Calculated properties

r2SCAN+rVV10 predicts that BeIn2Se4 in I-42m has a vibrational free energy (50 K) of 33 meV/atom, a vibrational free energy (100 K) of 28 meV/atom, a vibrational free energy (200 K) of 7 meV/atom, a vibrational free energy (298 K) of -24 meV/atom, a vibrational free energy (600 K) of -163 meV/atom and a vibrational free energy (1000 K) of -406 meV/atom.
r2SCAN+rVV10 gives MgBr2 in P-3m1 a vibrational free energy (50 K) of 27 meV/atom, a vibrational free energy (100 K) of 22 meV/atom, a vibrational free energy (200 K) of 0.0 meV/atom, a vibrational free energy (298 K) of -34 meV/atom, a vibrational free energy (600 K) of -180 meV/atom and a vibrational free energy (1000 K) of -433 meV/atom.
r2SCAN meta-GGA predicts that CuZn2(PO4)2 in P-1 has a vibrational free energy (50 K) of 86 meV/atom, a vibrational free energy (100 K) of 85 meV/atom, a vibrational free energy (200 K) of 77 meV/atom, a vibrational free energy (298 K) of 62 meV/atom, a vibrational free energy (600 K) of -14 meV/atom and a vibrational free energy (1000 K) of -168 meV/atom.
r2SCAN+U gives Ba2Mn2O5 in Imma a vibrational free energy (50 K) of 47 meV/atom, a vibrational free energy (100 K) of 44 meV/atom, a vibrational free energy (200 K) of 31 meV/atom, a vibrational free energy (298 K) of 8 meV/atom, a vibrational free energy (600 K) of -102 meV/atom and a vibrational free energy (1000 K) of -305 meV/atom.
r2SCAN meta-GGA predicts that La7GdO12 in I2_12_12_1 has a vibrational free energy (50 K) of 47 meV/atom, a vibrational free energy (100 K) of 45 meV/atom, a vibrational free energy (200 K) of 33 meV/atom, a vibrational free energy (298 K) of 11 meV/atom, a vibrational free energy (600 K) of -96 meV/atom and a vibrational free energy (1000 K) of -295 meV/atom.
r2SCAN meta-GGA predicts that NaSr3RhO6 in R-3c has a vibrational free energy (50 K) of 53 meV/atom, a vibrational free energy (100 K) of 51 meV/atom, a vibrational free energy (200 K) of 40 meV/atom, a vibrational free energy (298 K) of 20 meV/atom, a vibrational free energy (600 K) of -78 meV/atom and a vibrational free energy (1000 K) of -267 meV/atom.
r2SCAN+U+rVV10 predicts that WOI3 in P4_2/mnm has a vibrational free energy (50 K) of 31 meV/atom, a vibrational free energy (100 K) of 24 meV/atom, a vibrational free energy (200 K) of -1 meV/atom, a vibrational free energy (298 K) of -37 meV/atom, a vibrational free energy (600 K) of -189 meV/atom and a vibrational free energy (1000 K) of -450 meV/atom.
r2SCAN+rVV10 gives manganese bismuth selenide (Bi2MnSe4) in C2/m a vibrational free energy (50 K) of 19 meV/atom, a vibrational free energy (100 K) of 12 meV/atom, a vibrational free energy (200 K) of -16 meV/atom, a vibrational free energy (298 K) of -56 meV/atom, a vibrational free energy (600 K) of -222 meV/atom and a vibrational free energy (1000 K) of -503 meV/atom.
r2SCAN+U gives Y2NiB4O10 in P2_1/c a vibrational free energy (50 K) of 104 meV/atom, a vibrational free energy (100 K) of 103 meV/atom, a vibrational free energy (200 K) of 99 meV/atom, a vibrational free energy (298 K) of 90 meV/atom, a vibrational free energy (600 K) of 33 meV/atom and a vibrational free energy (1000 K) of -92 meV/atom.
r2SCAN+rVV10 predicts that Cs2HgSe2 in Pbam has a vibrational free energy (50 K) of 12 meV/atom, a vibrational free energy (100 K) of 0.0 meV/atom, a vibrational free energy (200 K) of -38 meV/atom, a vibrational free energy (298 K) of -89 meV/atom, a vibrational free energy (600 K) of -289 meV/atom and a vibrational free energy (1000 K) of -614 meV/atom.
r2SCAN+rVV10 gives Sr5Sb3F in I4/mcm a vibrational free energy (50 K) of 20 meV/atom, a vibrational free energy (100 K) of 14 meV/atom, a vibrational free energy (200 K) of -14 meV/atom, a vibrational free energy (298 K) of -53 meV/atom, a vibrational free energy (600 K) of -218 meV/atom and a vibrational free energy (1000 K) of -495 meV/atom.
r2SCAN meta-GGA predicts that Sm4N2S3 in C2/m has a vibrational free energy (50 K) of 43 meV/atom, a vibrational free energy (100 K) of 40 meV/atom, a vibrational free energy (200 K) of 24 meV/atom, a vibrational free energy (298 K) of -1 meV/atom, a vibrational free energy (600 K) of -119 meV/atom and a vibrational free energy (1000 K) of -334 meV/atom.
r2SCAN meta-GGA predicts that Er3O2F5 in Pnma has a vibrational free energy (50 K) of 53 meV/atom, a vibrational free energy (100 K) of 50 meV/atom, a vibrational free energy (200 K) of 39 meV/atom, a vibrational free energy (298 K) of 19 meV/atom, a vibrational free energy (600 K) of -82 meV/atom and a vibrational free energy (1000 K) of -273 meV/atom.
r2SCAN meta-GGA predicts that Ba3Sr2CaO6 in C2/m has a vibrational free energy (50 K) of 36 meV/atom, a vibrational free energy (100 K) of 33 meV/atom, a vibrational free energy (200 K) of 16 meV/atom, a vibrational free energy (298 K) of -12 meV/atom, a vibrational free energy (600 K) of -137 meV/atom and a vibrational free energy (1000 K) of -363 meV/atom.
r2SCAN+U gives SrMgV(PO4)2 in P-1 a vibrational free energy (50 K) of 87 meV/atom, a vibrational free energy (100 K) of 86 meV/atom, a vibrational free energy (200 K) of 78 meV/atom, a vibrational free energy (298 K) of 64 meV/atom, a vibrational free energy (600 K) of -12 meV/atom and a vibrational free energy (1000 K) of -164 meV/atom.
r2SCAN+U predicts that Ba2Fe2Ti4O13 in C2/m has a vibrational free energy (50 K) of 65 meV/atom, a vibrational free energy (100 K) of 64 meV/atom, a vibrational free energy (200 K) of 55 meV/atom, a vibrational free energy (298 K) of 38 meV/atom, a vibrational free energy (600 K) of -48 meV/atom and a vibrational free energy (1000 K) of -219 meV/atom.
r2SCAN meta-GGA predicts that TaBe3 in R-3m has a vibrational free energy (50 K) of 79 meV/atom, a vibrational free energy (100 K) of 78 meV/atom, a vibrational free energy (200 K) of 72 meV/atom, a vibrational free energy (298 K) of 59 meV/atom, a vibrational free energy (600 K) of -12 meV/atom and a vibrational free energy (1000 K) of -160 meV/atom.
r2SCAN meta-GGA gives Co3Pt5 in Cmmm a vibrational free energy (50 K) of 26 meV/atom, a vibrational free energy (100 K) of 22 meV/atom, a vibrational free energy (200 K) of 1 meV/atom, a vibrational free energy (298 K) of -31 meV/atom, a vibrational free energy (600 K) of -174 meV/atom and a vibrational free energy (1000 K) of -423 meV/atom.
r2SCAN+U gives BaMnF5 in P212121 a vibrational free energy (50 K) of 47 meV/atom, a vibrational free energy (100 K) of 44 meV/atom, a vibrational free energy (200 K) of 29 meV/atom, a vibrational free energy (298 K) of 5 meV/atom, a vibrational free energy (600 K) of -108 meV/atom and a vibrational free energy (1000 K) of -315 meV/atom.
r2SCAN meta-GGA predicts that NaHF2 in R-3m has a vibrational free energy (50 K) of 94 meV/atom, a vibrational free energy (100 K) of 92 meV/atom, a vibrational free energy (200 K) of 81 meV/atom, a vibrational free energy (298 K) of 62 meV/atom, a vibrational free energy (600 K) of -28 meV/atom and a vibrational free energy (1000 K) of -197 meV/atom.
r2SCAN meta-GGA gives Fe13Ge3 in Pm-3m a vibrational free energy (50 K) of 37 meV/atom, a vibrational free energy (100 K) of 34 meV/atom, a vibrational free energy (200 K) of 20 meV/atom, a vibrational free energy (298 K) of -5 meV/atom, a vibrational free energy (600 K) of -124 meV/atom and a vibrational free energy (1000 K) of -341 meV/atom.
r2SCAN+U gives Co2Si(P2O7)2 in C2/c a vibrational free energy (50 K) of 98 meV/atom, a vibrational free energy (100 K) of 97 meV/atom, a vibrational free energy (200 K) of 90 meV/atom, a vibrational free energy (298 K) of 77 meV/atom, a vibrational free energy (600 K) of 7 meV/atom and a vibrational free energy (1000 K) of -136 meV/atom.
r2SCAN+U gives MgIn6WO12 in P-1 a vibrational free energy (50 K) of 62 meV/atom, a vibrational free energy (100 K) of 61 meV/atom, a vibrational free energy (200 K) of 51 meV/atom, a vibrational free energy (298 K) of 34 meV/atom, a vibrational free energy (600 K) of -55 meV/atom and a vibrational free energy (1000 K) of -229 meV/atom.
r2SCAN+U gives In2AlCrO6 in R3 a vibrational free energy (50 K) of 72 meV/atom, a vibrational free energy (100 K) of 71 meV/atom, a vibrational free energy (200 K) of 64 meV/atom, a vibrational free energy (298 K) of 51 meV/atom, a vibrational free energy (600 K) of -25 meV/atom and a vibrational free energy (1000 K) of -182 meV/atom.